Simulation summary

Within r2SCAN, orthorhombic InZn2Ti2 in Cmmm is found to have a reflectivity for light of wavelength 450 nm of 45 %, a reflectivity for light of wavelength 550 nm of 50 %, a reflectivity for light of wavelength 633 nm of 54 % and a reflectivity for light of wavelength 650 nm of 54 %. Within r²SCAN+rVV10, monoclinic UY2K3S6 in C2/m is found to have a volume magnetization μ_0M of 0.11 T.